DFT results

Formula, Symmetry, Method, Remark, Result
Hg₄S₂SeTe, #156, DFT-PBE, -, C44 11.26 GPa; VRH Poisson's ratio 0.359; polycrystalline P-wave velocity 2.853 km s⁻¹; S-wave velocity of the polycrystalline material 1.336 km s⁻¹; Debye temperature derived from elastic moduli 143.6 K
HgNiZn₂, #123, PET-OMat-S (machine-learned potential), -, C44 2.92 GPa; VRH Poisson's ratio 0.406
B2 HfRu, -, rSCAN, -, C44 85.58 GPa; VRH Poisson's ratio 0.282; polycrystalline P-wave velocity 5.061 km s⁻¹; S-wave velocity of the polycrystalline material 2.787 km s⁻¹; Debye temperature derived from elastic moduli 361.5 K
BaGa₁₀Sr, #191, PET-OMAD-S (machine-learned potential), -, C44 12.25 GPa
Al₂O₆SrTi, #123, MACE-MPA-0 (machine-learned potential), -, C44 89.59 GPa; VRH Poisson's ratio 0.261; polycrystalline P-wave velocity 8.311 km s⁻¹; S-wave velocity of the polycrystalline material 4.723 km s⁻¹; Debye temperature derived from elastic moduli 722.5 K
GaYN2, P-6m2, PET-OMat-S (machine-learned potential), -, C44 85.63 GPa
BaSc2Si2O8, P-3c1, rigid-ion Morse (force field), doubtful: it relaxed to a cell whose proportions differ from the given one's by over 8%, C44 20.95 GPa; VRH Poisson's ratio 0.328; polycrystalline P-wave velocity 5.477 km s⁻¹; S-wave velocity of the polycrystalline material 2.769 km s⁻¹; Debye temperature derived from elastic moduli 359.6 K
Cd₂Dy₄LiRe, #166, SevenNet-l3i5 (machine-learned potential), -, C44 10.59 GPa
In₃N₄Sc, #156, SevenNet-l3i5 (machine-learned potential), -, C44 43.08 GPa; VRH Poisson's ratio 0.334; polycrystalline P-wave velocity 5.607 km s⁻¹; S-wave velocity of the polycrystalline material 2.800 km s⁻¹; Debye temperature derived from elastic moduli 373.6 K
BaBiClSr, #123, PET-OMat-S (machine-learned potential), -, C44 8.91 GPa; VRH Poisson's ratio 0.266; polycrystalline P-wave velocity 2.966 km s⁻¹; S-wave velocity of the polycrystalline material 1.675 km s⁻¹; Debye temperature derived from elastic moduli 163.3 K
InN₄Sc₂Y, #160, PET-MAD-S 1.6+D3(BJ) (machine-learned potential), -, C44 108.8 GPa
CHfMo₂N₂, #156, PET-OMAD-S (machine-learned potential), -, C44 96.28 GPa
BaZrAg2Sb4, P4mm, PET-OMAD-S (machine-learned potential), -, C44 31.04 GPa
AsCCsLu₂, #99, PET-OMat-S (machine-learned potential), -, C44 5.88 GPa; VRH Poisson's ratio 0.286; polycrystalline P-wave velocity 2.898 km s⁻¹; S-wave velocity of the polycrystalline material 1.585 km s⁻¹; Debye temperature derived from elastic moduli 164.5 K
Cd₂Mg₂Se₃Te, #156, SevenNet-0+D3(BJ) (machine-learned potential), -, C44 10.06 GPa
YGa2AlN4, P-42m, PET-OMat-S (machine-learned potential), -, C44 72.10 GPa
2H-copper(I) aluminate, #194, MACE-MPA-0 (machine-learned potential), -, C44 37.20 GPa; VRH Poisson's ratio 0.308; polycrystalline P-wave velocity 7.354 km s⁻¹; S-wave velocity of the polycrystalline material 3.873 km s⁻¹; Debye temperature derived from elastic moduli 592.2 K
Fe4Ni, R-3m, SevenNet-0 (machine-learned potential), -, C44 57.78 GPa; VRH Poisson's ratio 0.317; polycrystalline P-wave velocity 5.356 km s⁻¹; S-wave velocity of the polycrystalline material 2.771 km s⁻¹; Debye temperature derived from elastic moduli 414.6 K
HfMoCP, P3m1, PET-OMAD-S (machine-learned potential), -, C44 139.8 GPa; VRH Poisson's ratio 0.262; polycrystalline P-wave velocity 6.149 km s⁻¹; S-wave velocity of the polycrystalline material 3.492 km s⁻¹; Debye temperature derived from elastic moduli 486.6 K
In4GaAlN6, P3m1, PET-OMAD-S (machine-learned potential), -, "C44 50.18 GPa; VRH Poisson's ratio 0.320; theoretical Vickers hardness (H_v, empirical model) 8.963 GPa; polycrystalline P-wave velocity 5.941 km s⁻¹; S-wave velocity of the polycrystalline material 3.059 km s⁻¹; Debye temperature derived from elastic moduli 423.5 K"
CaF2-type nickel disilicide, -, DFT (LDA), -, C44 78.73 GPa
AuCs₂I₆Y, #123, MACE-MPA-0 (machine-learned potential), -, C44 4.00 GPa; VRH Poisson's ratio 0.255; polycrystalline P-wave velocity 2.119 km s⁻¹; S-wave velocity of the polycrystalline material 1.214 km s⁻¹; Debye temperature derived from elastic moduli 110.9 K
GeIr₃Pd₃Si₂, #174, MACE-MPA-0 (machine-learned potential), -, C44 86.51 GPa; VRH Poisson's ratio 0.357; polycrystalline P-wave velocity 4.848 km s⁻¹; S-wave velocity of the polycrystalline material 2.286 km s⁻¹; Debye temperature derived from elastic moduli 314.1 K
Li2Pd3SSe8, R-3m, MACE-MPA-0 (machine-learned potential), -, C44 6.29 GPa